{"compound": "AcBi2Li3 (11-20)", "space_group": "#164", "system": "9.5 Å thick film", "method": "DFT-LDA", "ionization energy [eV]": 3.89}
{"compound": "Ca2Zn2SiGe", "space_group": "P-6m2", "method": "DFT (PBEsol)", "remark": "without LO-TO splitting", "highest-frequency Γ mode without LO–TO splitting [1/cm]": 313}
{"compound": "ordered Sn0.125Ge0.75Si0.125", "space_group": "#82", "method": "TASK", "50th-percentile optical transition energy [eV]": 3.845}
{"compound": "EuGa4 (1 0 0)", "space_group": "#139", "system": "4.3 Å thick film", "method": "HISS", "calculated energy gap [eV]": 0.00}
{"compound": "Zr5Ru", "space_group": "P4/mmm", "method": "r2SCAN meta-GGA", "electronic density of states near the Fermi level (within about 0.2 eV) [states/eV per atom]": 0.975}
{"compound": "SrNbNO2", "space_group": "I4cm", "system": "(100) surface, 8.3 Å film", "method": "HSE06 hybrid DFT", "E_surf [J m⁻²]": 1.24}
{"compound": "AlAs3Ga4P2", "space_group": "#1", "method": "HSE06 hybrid DFT", "calculated largest energy gap near the Fermi level [eV]": 2.066, "calculated energy separation between the highest filled and lowest empty states [eV]": 2.066}
{"compound": "ordered Cd0.8Zn0.2S (1 0 0)", "space_group": "#44", "system": "4.0 Å thick film", "method": "r2SCAN meta-GGA", "E_surf [J m⁻²]": 0.39}
{"compound": "HgLiTe2Tl (1 1 0)", "space_group": "#12", "system": "8.6 Å thick film", "method": "N12", "remark": "doubtful: it includes the strain energy of another functional's geometry", "E_surf [J m⁻²]": 0.17}
{"compound": "NZnZr2 (11-20)", "space_group": "#166", "system": "8.1 Å thick film", "method": "r2SCAN meta-GGA", "mean distance to the closest neighbouring atom [Å]": 2.335, "slab thickness between the outermost nuclei [Å]": 6.448, "minimum interatomic distance [Å]": 2.089}
{"compound": "Nb5W4Mo", "space_group": "P4/mmm", "system": "(101) surface, 9.4 Å film", "method": "DFT (PBEsol)", "E_surf [J m⁻²]": 3.53}
{"compound": "Cu2NiSc3 (0 1 0)", "space_group": "#65", "system": "13.4 Å thick film", "method": "mBEEF", "remark": "doubtful: it includes the strain energy of another functional's geometry", "E_surf [J m⁻²]": 1.32}
{"compound": "B2 InRh", "system": "Si replacing Rh, 1 of 16 replaced", "method": "HSE06 hybrid DFT", "ΔE_sub [eV]": 3.36}
{"compound": "orthorhombic Al6Mn", "system": "Li replacing Al (site 1 of 3), 1 of 24 replaced", "method": "rMS-RPBEl", "remark": "doubtful: it includes the strain energy of another functional's geometry", "ΔE_sub [eV]": 0.64}
{"compound": "AgNO3", "space_group": "#167", "system": "neutral vacant O site, supercell size: 30 atoms", "method": "HSE06 hybrid DFT", "calculated largest energy gap near the Fermi level [eV]": 3.659, "calculated energy separation between the highest filled and lowest empty states [eV]": 3.659}
{"compound": "Co5Cu2", "space_group": "Immm", "method": "r2SCAN meta-GGA", "average volume per atom [Å³ per atom]": 11.0}